DFT results

O vacancy close to the Si(111)/SiO<sub>2</sub> interface, 1.0 Å into the amorphous SiO2 from interface 2, at a site bonded to 2 Si; TASK (remark: one site in one model; not converged with the cell's size; the same calculation in HSE06 missed its lab check); effective correlation energy U (charge +1): -2.34 eV
F-terminated amorphous SiO<sub>2</sub> (4.1 F nm⁻²), reacted MeCHO (inserted into a surface Si-O bond), coverage 0.69 per nm²; r²SCAN on r²SCAN+rVV10 geometries (remark: one small patch, and a learned potential made the glass; the surface is metastable, as it has a lower form; other products may be lower); shift of the vacuum level by the adsorbate (relative to the adsorbate-free surface): -0.27 eV
gas-phase dissociative electron attachment e⁻ + SnMe3(CF3) → SnMe2(CF3)⁻ + CH3; r²SCAN-D4//ωB97X-D3(BJ) (remark: not checked against measurements); thermochemical threshold energy at 0 K: 0.44 eV
gaseous Cu(P(CH3)3)(acac), acac: acetylacetonate; PBE0-D3(BJ); dipole moment: 3.50 D; HOMO energy: -5.52 eV; calculated HOMO-LUMO gap: 5.09 eV; zero-point energy: 595.5 kJ/mol; standard entropy at 298 K: 558 J/(mol K)